First-principles data

wurtzite gallium nitride (P6<sub>3</sub>mc), Ir substituting for Ga (Ir<sub>Ga</sub>), charge +1, spin 1/2, about Cs symmetry, nucleus: Ga with 4 N at 1.94 to 1.99 Å, 3.25 Å from the atom with the most spin, mean of 2 alike by DD-PBE0 on HSE06 geometries -> quadrupole coupling eQVzz/h of ⁶⁹Ga 12.5 MHz, net spin on the atom (in its Voronoi cell) 0.009 electrons
β-Ga2O3 (C2/m), Be on Ga's site next to a vacancy of Ga, charge -1, spin 1/2, on the Ga site with 4 O at a mean 1.84 Å and the Ga site with 6 O at a mean 2.00 Å, about C1 symmetry, nucleus: Ga with 6 O at 1.89 to 2.20 Å, 2.2 Å from the atom with the most spin by PBEsol on HSE06 geometries (remark: this charge is never the stable one; the ground state is unsure) -> quadrupole coupling eQVzz/h of ⁶⁹Ga 13.4 MHz, net spin on the atom (in its Voronoi cell) 0.001 electrons